First-principles data

RbNiO₂ (C2/m, No. 12); r2SCAN+rVV10; G-modulus 17 GPa; modulus of elasticity 45 GPa